formula	symmetry	system	functional	remark	result
KLaZrTiO6	I-4	+1.5% biaxial strain in the (001) plane	r²SCAN	-	strain component in the direction normal to (001) -1.012 %
Sr₂RuTaO₆	P4/mmm, tetragonal	-	MACE-MPA-0 (machine-learned potential)	-	lowest optical phonon frequency at Γ (imaginary shown as negative) 65.93 cm-1
Ni₄GeSi₃	Pm, monoclinic	-	GGA-PBE	-	V/N 12.6 A^3/atom
Mg₃CdZn₄O₈	Pm, monoclinic	+4.5% shear deformation between [001] and [010]	GGA-PBEsol	doubtful: the differences between the cells may be largely numerical noise or rounding	CBM effective mass 0.21 m₀
Cd₂ZnS₂Se	Imm2, orthorhombic	(010) plane strained biaxially by -0.8%	GGA-PBE	doubtful	average electronic part of the relative permittivity 6.745; long-wavelength index of refraction (isotropic average) 2.597
Mo₃Si₅C₈	P3m1, trigonal	(0001) plane strained biaxially by +0.75%	r²SCAN	-	N(E) within ~0.4 eV of E_F 0.384 states/eV per atom; E_strain 1.713 meV atom⁻¹; mean in-plane stress σ_∥ (positive = tensile) 3.518 GPa
CaSrPb₂O₆	P4/mmm, tetragonal	at the lattice parameters of CaSrHf₂O₆	GGA-PBEsol	-	mean distance to the closest neighbouring atom 2.206 Å; average Pb-site bond length (6 nearest neighbors) 2.040 Å
MnFe₃	P4/mmm, tetragonal	(100) plane strained biaxially by +2%	GGA-PBEsol	-	lattice parameter c 5.735 Å; ρ 8.437 g/cm^3; mean distance to the closest neighbouring atom 2.420 Å; smallest first-neighbour distance of manganese 2.417 Å; longest Mn–neighbour distance in the first coordination sphere 2.417 Å; strain component in the direction normal to (100) -2.180 %